DFT results

Crystal  Symmetry  System  Theory  Remark  E<sub>rel</sub> (q = 0, from the q = -1 geometry) [eV]  Huang-Rhys parameter for charge state 0, from the relaxed geometry of charge state -1  Effective vibrational energy ħΩ of the charge 0 state along the 0/-1 configuration coordinate [meV]  Effective vibrational energy ħΩ of the charge -1 state along the 0/-1 configuration coordinate [meV]
monoclinic HfO<sub>2</sub>  P2<sub>1</sub>/c, #14  Be atom occupying a Hf lattice site (Be<sub>Hf</sub>), net spin 0 μB at charge 0 and 1 μB at charge -1, in a metastable form at charge 0  DD-r2SCAN  it has rearranged away from the named sites; the same atoms are lower as another defect; a lower electronic state was found; one charge is never the lowest (negative U); such values missed their lab check  2.30  44  49  30